optB88-vdW//r²SCAN+rVV10 predicts that the reaction O-H* + ZrCp(NMe2)3 → O-Zr(C5H5)(NMe2)2* + HNMe2 (ZrCp(NMe2)3 = (cyclopentadienyl)tris(dimethylamido)zirconium) at a full inhibitor layer of butanethiol (bound by BuSH + OH* → C4H9S* + H2O; 3.3 per nm²), less one molecule per cell, on amorphous HfO₂ surface with an OH density of 6.7 nm⁻² (1.19 nm² cell) (remark: not checked against measurements; one patch of a glass that a learned potential made) has an E(adsorbed products) − E(separated reactants) of -1.62 eV.

optB88-vdW//r²SCAN+rVV10 predicts that the reaction GaMe3 → C3H8Ga* + H* (by C-H scission, on the surface's metal atoms; GaMe3 = trimethylgallium) at a full inhibitor layer of aniline (bound by aniline → C6H6N* + ½ H2; 4.5 per nm²) on clean TiN(100) (1.78 nm² cell) (remark: not checked against measurements; other bonds change too) has an E(adsorbed products) − E(separated reactants) of 1.48 eV.

r²SCAN+rVV10 predicts that the reaction Cl* + Hf(MeCp)2Me(OMe) → Me* + Hf(MeCp)2Cl(OMe) (Hf(MeCp)2Me(OMe) = methoxo(methyl)bis(methylcyclopentadienyl)hafnium) on SiO₂(101) (α-cristobalite, 4.9 surface Cl/nm²) (1.63 nm² cell) (remark: not checked against measurements) has an E(adsorbed products) − E(separated reactants) of -1.84 eV, a reaction energy to the fully separated products, referenced to the separated reactants of -1.28 eV and a desorption energy of the gaseous by-product of 0.57 eV.

rev-vdW-DF2//r²SCAN+rVV10 predicts that the reaction HfCp2Me2 → Hf(C5H5)Me2* + C5H5* (HfCp2Me2 = bis(cyclopentadienyl)dimethylhafnium) at a full inhibitor layer of bis(dimethylamino)dimethylsilane (bound by SiMe2(NMe2)2 → SiC6H17N2* + ½ H2; 1.9 per nm²), less one molecule per cell, on clean Ru(0001) surface (1.57 nm² cell) (remark: not checked against measurements; a product has no bond to the surface, and might desorb) has an E(adsorbed products) − E(separated reactants) of -0.18 eV.